Simulation summary

| compound | symmetry | functional | QP weight at the CBM |
|---|---|---|---|
| Ti₂ZrPb₃O₉ | Pmm2, orthorhombic | GW (G0W0@r²SCAN) | 0.74 |